strontium magnesium tungsten oxide (Sr2MgWO6) (space group C2/m, no. 12) was studied in r²SCAN, where its formation enthalpy equals -3.02 eV per atom.
Within r²SCAN+U, lithium lanthanum nickel oxide (LiLa2NiO6) (space group R-3, no. 148) is found to have an atomic volume of 11.1 Å^3/atom.
rubidium indium chromium chloride (Rb2InCrCl6) (space group Fm-3m, no. 225) was studied in r²SCAN+U, where its atomic volume equals 29.1 Å^3/atom.
Na2LiBO3 (space group P-1, no. 2) was studied in r²SCAN, where its formation enthalpy equals -2.24 eV per atom.